First-principles data

formula	symmetry	system	functional	density of states within about 0.2 eV of the Fermi level [states/eV per atom]
TiPdSi2	Pmn21	-	PBE	0.420
RuNiCu	P3m1, No. 156	cell parameters taken from CoNiCu	r2SCAN	0.939